Calculated properties

According to DFT-r2SCAN, a (3 1 0)-oriented surface of Cu2 Dy1 Ga1 O7 Sr2 in Ima2, no. 46 (terminated by Cu over SrO2, from the bulk band edges) (remark: 4f levels left out) has an ionization potential (IP) of 4.44 eV.

At the DFT-HSE06 level, a (0 1 0)-oriented surface of Ag2 Ge1 S3 in Cmc2_1, no. 36 (terminated by Ag2S over Ge, from the bulk band edges) shows an ionization potential (IP) of 6.22 eV.

At the DFT-HSE06 level, the (001) surface of BiAsN in Cm (ending in Bi over As, from the bulk band edges) shows an ionization potential (IP) of 4.03 eV.

According to r2SCAN+rVV10, a (0001)-oriented surface of As1 Si1 Te3 in R-3, no. 148 (terminated by 3 Te over Si, from the bulk band edges) has an ionization potential (IP) of 4.82 eV.

According to DFT-HSE06, a (10-11)-oriented surface of ordered Ga1.5Al0.5O3 in R-3, no. 148 (terminated by AlO over O, from the bulk band edges) has an ionization potential (IP) of 8.14 eV.

At the DFT-r2SCAN level, the (100) surface of SrGe2 in Pnma (ending in Sr over Ge, from the bulk band edges) shows an ionization potential (IP) of 2.88 eV.

At the DFT-r2SCAN level, a (0 0 1)-oriented surface of Bi2 Co2 Nb1 Sc1 in Pmn2_1, no. 31 (terminated by Co over NbBi, from the bulk band edges) shows an ionization potential (IP) of 3.92 eV.

According to DFT-HSE06, a (0 0 1)-oriented surface of Bi3 O7 Ta1 in C222_1, no. 20 (terminated by Bi2O3 over O, from the bulk band edges) has an ionization potential (IP) of 5.19 eV.

At the DFT-r2SCAN level, a (0 1 0)-oriented surface of β-LaS2 (terminated by S over La, from the bulk band edges) shows an ionization potential (IP) of 5.64 eV.

According to r2SCAN+rVV10, a (1 0 0)-oriented surface of Cs1 P7 in Pbcm, no. 57 (terminated by P over 2 P, from the bulk band edges) has an ionization potential (IP) of 4.75 eV.

At the DFT-HSE06 level, the (102) surface of Ba3BPS7 in Pnma (ending in 2 S over Ba2S2, from the bulk band edges) shows an ionization potential (IP) of 5.42 eV.

According to DFT-HSE06, a (0 0 1)-oriented surface of Ba5 P4 in Cmce, no. 64 (terminated by 2 Ba over P, from the bulk band edges) has an ionization potential (IP) of 2.10 eV.